{"formula": "RhAuCd4", "sg": "P4/mmm", "xc": "DFT-PBEsol", "bulk modulus B0 [GPa]": 82}
{"formula": "tetragonal LaIrPdSb2", "sg": "P4/nmm", "xc": "WC", "D(E) averaged from about 0.4 eV below to about 0.4 eV above EF [states/eV per atom]": 0.445}
{"formula": "orthorhombic FeNiPd3Au", "sg": "Pmmm", "case": "superlattice, 1/1 stacking", "xc": "PET-OMat-S (machine-learned potential)", "bulk modulus B0 [GPa]": 154}
{"formula": "MgFePdPt", "sg": "Pmmm", "case": "1 + 1 superlattice", "xc": "PET-OMat-S (machine-learned potential)", "isotropic shear modulus μ (Hill approximation) [GPa]": 56.96, "polycrystalline Young's modulus (Hill) [GPa]": 150.5, "Poisson's ratio (Hill)": 0.321, "polycrystalline longitudinal elastic wave velocity vl [km s⁻¹]": 4.524, "polycrystalline transverse sound velocity [km s⁻¹]": 2.323, "Debye temperature ΘD from the average sound velocity [K]": 314.0}
{"formula": "monoclinic In4HgSeS2", "sg": "P2/m", "xc": "PET-MAD-S 1.6 (machine-learned potential)", "Debye temperature ΘD from the average sound velocity [K]": 186.4}
{"formula": "orthorhombic Rb4CuAgP2", "sg": "Amm2", "case": "superlattice, 2/2 stacking", "xc": "DFT-r2SCAN", "conduction-band effective mass [m_0]": 0.42}
{"formula": "hexagonal LuCuSi", "sg": "P63/mmc", "xc": "DFT (LDA)", "calculated band gap Eg [eV]": 0.00}
{"formula": "monoclinic ordered Ta0.5Nb0.5As2", "sg": "P2/c", "case": "superlattice, 2/2 stacking", "xc": "DFT-r2SCAN", "mean atomic volume [A^3/atom]": 18.1}